Calculated properties

Crystal & Space group & Method & Splitting between the top valence band and the next same-spin band [eV] \\
\hline
Cu$_2$MnI$_4$ & P$\bar{4}$2m, #111 & r2SCAN+U+rVV10 & 0.00 \\